Simulation summary

Compound  Theory  Remark  Result
a-ZrO2 with a crystalline NbZr metal gate, with 7 interfacial O atoms per nm²  r²SCAN  a learned potential made the glass  work function of the parted electrode 4.182 eV; unrelaxed work of separation 3.771 J/m²
largely disordered Zn3Nb on amorphous ZrO2 with 4.5 O/nm² between them  r²SCAN  a learned potential made the glass  work function of the parted electrode 4.997 eV
a-HfO2 with a crystalline Pt3Ta metal gate, with 4.5 interfacial O atoms per nm²  r²SCAN  a learned potential made the glass  work function of the parted electrode 6.194 eV; unrelaxed work of separation 3.080 J/m²
a-ZrO2 with a largely disordered NbNi metal gate, with 4.5 interfacial O atoms per nm²  r²SCAN  a learned potential made the glass  work function of the parted electrode 4.504 eV
a-HfO2 with a crystalline TaN metal gate, with 4.5 interfacial O atoms per nm²  r²SCAN  a learned potential made the glass  work function of the parted electrode 6.419 eV
largely disordered Sr3Mo on amorphous ZrO2 with 2 O/nm² between them  r²SCAN  a learned potential made the glass  work function of the parted electrode 2.760 eV; unrelaxed work of separation 3.630 J/m²
a-Al2O3 with a largely disordered LuPt metal gate, with 4.5 interfacial O atoms per nm²  r²SCAN  a learned potential made the glass  work function of the parted electrode 3.859 eV
MoPb on amorphous HfSiO4  r²SCAN  a learned potential made the glass  work function of the parted electrode 3.996 eV; unrelaxed work of separation 0.167 J/m²
a-Al2O3 with a crystalline Ni metal gate, with 4.5 interfacial O atoms per nm²  r²SCAN  a learned potential made the glass  work function of the parted electrode 5.982 eV; unrelaxed work of separation 2.126 J/m²
a-ZrO2 with a crystalline TiW metal gate, with 4.5 interfacial O atoms per nm²  r²SCAN  a learned potential made the glass  work function of the parted electrode 4.905 eV; unrelaxed work of separation 3.545 J/m²
a-HfO2 with a largely disordered Cd metal gate, with 2 interfacial O atoms per nm²  r²SCAN  a learned potential made the glass  work function of the parted electrode 4.966 eV; unrelaxed work of separation 2.343 J/m²
crystalline WZr on amorphous HfO2 with 4.5 O/nm² between them  r²SCAN  a learned potential made the glass  work function of the parted electrode 3.887 eV; unrelaxed work of separation 2.872 J/m²
a-ZrO2 with a crystalline TiN metal gate  r²SCAN  a learned potential made the glass  work function of the parted electrode 2.593 eV; unrelaxed work of separation 1.636 J/m²
a-Al2O3 with a crystalline WC metal gate, with 4.5 interfacial O atoms per nm²  r²SCAN  a learned potential made the glass  work function of the parted electrode 6.078 eV
a-ZrO2 with an Al3Co metal gate  r²SCAN  a learned potential made the glass  work function of the parted electrode 4.117 eV; unrelaxed work of separation 1.937 J/m²
a-Al2O3 with a crystalline HfTi metal gate, with 4.5 interfacial O atoms per nm²  r²SCAN  a learned potential made the glass  work function of the parted electrode 3.931 eV; unrelaxed work of separation 2.838 J/m²
largely disordered LaRu on amorphous Al2O3 with 4.5 O/nm² between them  r²SCAN  a learned potential made the glass  work function of the parted electrode 2.963 eV
a-ZrO2 with a crystalline TaWN2 metal gate  r²SCAN  a learned potential made the glass  work function of the parted electrode 4.830 eV; unrelaxed work of separation 1.687 J/m²
a-ZrO2 with a crystalline ZrN metal gate, with 7 interfacial O atoms per nm²  r²SCAN  a learned potential made the glass  work function of the parted electrode 5.202 eV
a-Al2O3 with a crystalline Nb3TaN4 metal gate, with 2 interfacial O atoms per nm²  r²SCAN  a learned potential made the glass  work function of the parted electrode 4.752 eV; unrelaxed work of separation 2.839 J/m²
crystalline HfC on amorphous ZrO2  r²SCAN  a learned potential made the glass  work function of the parted electrode 3.835 eV; unrelaxed work of separation 2.382 J/m²
crystalline W3HfN4 on amorphous HfO2 with 4.5 O/nm² between them  r²SCAN  a learned potential made the glass  work function of the parted electrode 5.876 eV
a-HfSiO4 with a crystalline WN metal gate  r²SCAN  a learned potential made the glass  work function of the parted electrode 4.917 eV; unrelaxed work of separation 0.674 J/m²
a-HfO2 with a crystalline Hf3Ti metal gate, with 7 interfacial O atoms per nm²  r²SCAN  a learned potential made the glass  work function of the parted electrode 4.079 eV; unrelaxed work of separation 2.695 J/m²
crystalline Os3Ta on amorphous Al2O3  r²SCAN  a learned potential made the glass  work function of the parted electrode 4.639 eV; unrelaxed work of separation 2.748 J/m²
a-HfO2 with a crystalline V3WN4 metal gate, with 7 interfacial O atoms per nm²  r²SCAN  a learned potential made the glass  work function of the parted electrode 6.546 eV
crystalline IrRe on amorphous ZrO2 with 7 O/nm² between them  r²SCAN  a learned potential made the glass  work function of the parted electrode 6.299 eV; unrelaxed work of separation 1.917 J/m²
a-Al2O3 with a crystalline IrMo metal gate, with 2 interfacial O atoms per nm²  r²SCAN  a learned potential made the glass  work function of the parted electrode 5.201 eV; unrelaxed work of separation 2.240 J/m²
a-ZrO2 with a largely disordered Zr3Ca metal gate  r²SCAN  a learned potential made the glass  work function of the parted electrode 3.234 eV; unrelaxed work of separation 4.410 J/m²
a-HfO2 with an AlSi3 metal gate  r²SCAN  a learned potential made the glass  work function of the parted electrode 4.374 eV; unrelaxed work of separation 2.402 J/m²
crystalline HfMoN2 on amorphous HfO2 with 7 O/nm² between them  r²SCAN  a learned potential made the glass  work function of the parted electrode 5.416 eV
a-ZrO2 with a crystalline Hf3AlC4 metal gate  r²SCAN  a learned potential made the glass  work function of the parted electrode 4.225 eV; unrelaxed work of separation 2.370 J/m²